First-principles data

When C16H13ClN2S (P-1) is calculated with HSE06, the computed minimum direct band gap is 2.45 eV and the computed E_g^SOC is 2.42 eV.
We ran r2SCAN on RbHgF4 (C2/c) and found that its magnetization M is 0.0 μ_B/atom.
When LiTlNd2Mo4O16 (C2/c) is calculated with r2SCAN, the shear modulus μ is 23.9 GPa, the Young's modulus is 61.8 GPa, the Poisson ratio (ν) is 0.29, the volumetric mass density is 5.59 g/cm3, the bulk modulus B is 46.1 GPa and the elastic anisotropy index Aᵁ is 0.97.
When La2Ir2Al (C2/c) is calculated with r2SCAN, the CIE L* is 75, the color coordinate a* is 3, the CIE 1976 b* coordinate is 0.00 and the CIELAB chroma C* is 3.
We ran r2SCAN on TiPt5Al (P4/mmm) and found that its ⟨V_Bader⟩(Ti) is 8.8 Å3, its ⟨V_Bader⟩(Pt) is 19.1 Å3 and its ⟨V_Bader⟩(Al) is 4.4 Å3.
When La8As3NSe4 (R-3m) is calculated with r2SCAN+rVV10, the computed VBM–CBM gap is 0.0 eV.
We ran r2SCAN+rVV10 on C6H2PO2F5 (P21) and found that its volume is 12 Å3/atom.
When Pa3UO8 (R-3m) is calculated with r2SCAN, the heat of formation is -3.8 eV per atom.
We ran r2SCAN on Sr2MnPt3Ge4 (P-4m2) and found that its DOS(E_F) (with SOC) is 0.41 per eV per atom.
When Sc2ZrAl (I-4m2) is calculated with r2SCAN, the intraband plasma frequency is 2.01 eV, the √⟨v_F²⟩ is 2.43 ×10⁵ m/s, the ρ_0 × λ is 31.7 ×10⁻¹⁶ Ω m², the lowest Drude plasma frequency is 1.96 eV, the max. plasma freq. is 2.10 eV and the best-axis ρλ is 31.3 ×10⁻¹⁶ Ω m².
When C2H6O2 (P212121) is calculated with r2SCAN+rVV10, the ⟨V_Bader⟩(C) is 7.3 Å3, the ⟨V_Bader⟩(H) is 4.8 Å3 and the ⟨V_Bader⟩(O) is 15.2 Å3.
We ran r2SCAN+rVV10 on Zr2TiTe6 (C2/m) and found that its zirconium 4d density of states at the Fermi energy per eV per zirconium atom is 0.40, its titanium 3d density of states at the Fermi energy per eV per titanium atom is 0.82, its tellurium 5s density of states at the Fermi energy per eV per tellurium atom is 0.005 and its tellurium 5p density of states at the Fermi energy per eV per tellurium atom is 0.15.
When Rb4HgPu3S8 (R-3m) is calculated with r2SCAN+rVV10, the distance between the nearest plutonium and sulfur atoms is 2.77 angstrom, the distance between the nearest mercury and sulfur atoms is 2.82 angstrom and the distance between the nearest rubidium and sulfur atoms is 3.29 angstrom.
We ran r2SCAN+rVV10 on BaPtBiSb (Cmcm) and found that its imaginary part of the dielectric constant due to interband transitions at 3 eV is 9.6 and its imaginary part of the dielectric constant due to interband transitions at 5 eV is 8.4.
When CsFe4HC13O13 (Cc) is calculated with r2SCAN+rVV10, the elastic stiffness constant C46 is 0.6 GPa.
We ran r2SCAN on SrAu2Al2 (I4/mmm) and found that its reflectivity for light of wavelength 450 nm is 65 %, its reflectivity for light of wavelength 550 nm is 74 %, its reflectivity for light of wavelength 633 nm is 75 % and its reflectivity for light of wavelength 650 nm is 77 %.
We ran r2SCAN on Ca6PtAu (Amm2) (remark: metallic, and in good metals electrons carry most of the heat) and found that its Pugh's ductility index (B/G) is 2.15, its v_l is 3.31 km/s, its transverse acoustic velocity is 1.78 km/s, its average sound speed v_avg is 1.98 km/s, its Θ_D is 186 K and its lower limit of lattice thermal conductivity is 0.38 W/m·K.
When RbGa3S5 (P21/c) is calculated with r2SCAN+rVV10 shifted to the HSE06 gap, the refractive index at 589 nm at 24° to the c axis is 2.22, the b-axis refractive index at 589 nm is 2.23 and the refractive index for 589 nm light polarised at an angle of 36° to the a-axis is 2.26.
When Ba3Mg2Zn4 (C2/m) is calculated with r2SCAN, the principal component of the electric field gradient at the magnesium site is 1.47 ×10²¹ V/m², the EFG asymmetry parameter η at the Mg site is 0.27, the absolute value of the nuclear quadrupole coupling constant of magnesium is 7.05 MHz and the position of the highest-frequency peak in the magnesium NQR spectrum is 2.09 MHz.
We ran HSE06 on C24H26Cl2CoN4O16 (P-1) and found that its computed minimum direct band gap is 2.85 eV.
When YPd4Al8 (I4/mmm) is calculated with r2SCAN, the imaginary part of the dielectric constant due to interband transitions at 0.5 eV is 55, the imaginary part of the dielectric constant due to interband transitions at 0.75 eV is 30, the imaginary part of the dielectric constant due to interband transitions at 1 eV is 32, the imaginary part of the dielectric constant due to interband transitions at 1.25 eV is 31, the imaginary part of the dielectric constant due to interband transitions at 1.5 eV is 27 and the imaginary part of the dielectric constant due to interband transitions at 2 eV is 18.
We ran r2SCAN on La3Ir2Pt2Ge4 (Immm) and found that its imaginary part of the dielectric constant due to interband transitions at 3 eV is 13 and its imaginary part of the dielectric constant due to interband transitions at 5 eV is 9.5.
When Cs(C2HO4)(C2H2O4)·2H2O (P-1) is calculated with r2SCAN+rVV10, the energy above hull (E_hull) is 53 meV atom⁻¹, the cohesive energy is 4.69 eV per atom and the volumetric mass density is 2.52 g/cm3.
When CaCO3·6H2O (C2/c) is calculated with r2SCAN+rVV10, the m_e* is 0.59 m_e.
When Mg2ZrRh (I4/mmm) is calculated with r2SCAN, the resistivity × MFP, worst axis is 20.3 ×10⁻¹⁶ Ω m².
When Na2SnBr6 (P-31m) is calculated with r2SCAN+rVV10, the principal component of the electric field gradient at the sodium site is 0.21 ×10²¹ V/m², the EFG asymmetry parameter η at the Na site is 0.00, the absolute value of the nuclear quadrupole coupling constant of sodium is 0.534 MHz, the position of the highest-frequency peak in the sodium NQR spectrum is 0.267 MHz, the principal component of the electric field gradient at the tin site is -0.006 ×10²¹ V/m² and the EFG asymmetry parameter η at the Sn site is 0.00.
When Pd2TeO6 (P42/mnm) is calculated with r2SCAN, the magnetization M is 0.0 μ_B/atom.
When Ti2TcGa (P4/mmm) is calculated with r2SCAN, the titanium 3d density of states at the Fermi energy per eV per titanium atom is 0.51, the technetium 4d density of states at the Fermi energy per eV per technetium atom is 0.11, the gallium 4s density of states at the Fermi energy per eV per gallium atom is 0.005 and the gallium 4p density of states at the Fermi energy per eV per gallium atom is 0.071.
We ran r2SCAN on Ba3RhAu (P21/m) and found that its DOS at the Fermi level is 0.45 per eV per atom.
We ran r2SCAN on LaPtAlSi2 (I4mm) and found that its shear modulus μ is 55.3 GPa, its Young's modulus is 143 GPa, its Poisson ratio (ν) is 0.29, its volumetric mass density is 7.27 g/cm3, its bulk modulus B is 114 GPa and its elastic anisotropy index Aᵁ is 0.21.
When Ca6SbAs2I3 (C2/m) is calculated with r2SCAN+rVV10, the Sb 5s orbital occupancy per atom is 1.7, the mean energy of the filled antimony 5s states measured from the valence band edge is -7.77 eV, the Sb 5p orbital occupancy per atom is 5.1, the mean energy of the filled antimony 5p states measured from the valence band edge is -0.69 eV, the As 4s orbital occupancy per atom is 1.8 and the mean energy of the filled arsenic 4s states measured from the valence band edge is -9.18 eV.
We ran r2SCAN on Pd6Ga2Sb (P-62m) and found that its ε′(633 nm) is -0.08 and its imaginary part of the dielectric function at 633 nm is 20.